First-principles data

With LDA, we obtain for ordered CdS0.5Se0.5 in P4/mmm, no. 123 (pressurized to 2 GPa) a relative volume change of -2.174 %.
With r²SCAN, we obtain for BaTi2HfO6 in P4/mmm, no. 123 (pressurized to 16 GPa) a relative volume change of -6.876 %.
With PBEsol, we obtain for Lu2InGaSe6 in P-6m2, no. 187 (pressurized to 6 GPa) a relative volume change of -7.681 %.
With PBEsol, we obtain for ZrPbS in P4/nmm, no. 129 (pressurized to 1.5 GPa) a relative volume change of -1.524 %.
With PBE, we obtain for D022 VNi3 in I4/mmm, no. 139 (pressurized to 16 GPa) a relative volume change of -6.258 %.
Calculations on InScAsI in P-6m2 (at 1 GPa) with rev-vdW-DF2 yield a relative volume change of -6.711 %.
With PBEsol, we obtain for YH2F in P4/mmm (at 1.5 GPa) a relative volume change of -3.181 %.
Calculations on Pb2Hg2S3Se in P3m1, no. 156 (pressurized to 3 GPa) with PBEsol yield a relative volume change of -6.275 %.
With r²SCAN, we obtain for Au2ZnSiS4 in I-42m, no. 121 (pressurized to 4 GPa) a relative volume change of -4.448 %.
With PBEsol, we obtain for BaAl2SnO6 in R32, no. 155 (pressurized to 5 GPa) a relative volume change of -2.948 %.
Calculations on AgCu4NiSn2 in R3m (at 2 GPa) with PBEsol yield a relative volume change of -1.458 %.
With PBE, we obtain for GeMo3C3Sn in P3m1, no. 156 (pressurized to 20 GPa) a relative volume change of -11.51 %.
With r2SCAN+D3(BJ), we obtain for ordered SnS0.5Se1.5 in P-3m1, no. 164 (pressurized to 1.5 GPa) a relative volume change of -4.561 %.
With PBE, we obtain for TaSbO5 in I4mm, no. 107 (pressurized to 1.5 GPa) a relative volume change of -1.279 %.
Calculations on TiSiO4 in R-3m, no. 166 (pressurized to 2 GPa) with PBE yield a relative volume change of -1.770 %.
Calculations on h-BN in P63/mmc (at 3 GPa) with rev-vdW-DF2 yield a relative volume change of -6.323 %.
Calculations on TiReS4 in P-6m2, no. 187 (pressurized to 2 GPa) with rev-vdW-DF2 yield a relative volume change of -3.779 %.
Calculations on Ni2AsBr in P-6m2, no. 187 (pressurized to 15 GPa) with PBEsol yield a relative volume change of -11.66 %.
With r²SCAN, we obtain for CuBiF4 in R-3m, no. 166 (pressurized to 5 GPa) a relative volume change of -5.792 %.
Calculations on La2RuAlO6 in P4/mmm, no. 123 (pressurized to 12 GPa) with PBEsol yield a relative volume change of -4.957 %.
With r²SCAN, we obtain for NaBiSn2O6 in P4mm, no. 99 (pressurized to 4.5 GPa) a relative volume change of -2.919 %.
Calculations on FeCo6Pt7 in P4/mmm, no. 123 (pressurized to 5 GPa) with PBE yield a relative volume change of -2.165 %.
With PBEsol, we obtain for Mg3BiPAs2 in P-6m2 (at 2 GPa) a relative volume change of -4.066 %.
With r²SCAN, we obtain for anti-CdCl2-type Cs2O in R-3m (at 1 GPa) a relative volume change of -7.785 %.
Calculations on Ni4MgGe in P-6m2, no. 187 (pressurized to 5 GPa) with PBEsol yield a relative volume change of -2.789 %.
With PBEsol, we obtain for InScO3 in R3c (at 10 GPa) a relative volume change of -5.100 %.
Calculations on GeBiGaSe4 in I-4m2, no. 119 (pressurized to 1 GPa) with PBE yield a relative volume change of -1.968 %.
Calculations on Co4GeTi in P-6m2, no. 187 (pressurized to 10 GPa) with PBE yield a relative volume change of -4.657 %.
With LDA, we obtain for Ba2LaFe3O9 in P-3m1 (at 2.5 GPa) a relative volume change of -1.250 %.
Calculations on PtCo2Al6 in P4/mmm, no. 123 (pressurized to 8 GPa) with PBE yield a relative volume change of -5.618 %.
With r²SCAN, we obtain for Co4C2AsCl in P-6m2, no. 187 (pressurized to 8 GPa) a relative volume change of -3.785 %.
With PBE, we obtain for ordered K0.5Li0.5Te in P6_3/mmc, no. 194 (pressurized to 2 GPa) a relative volume change of -9.669 %.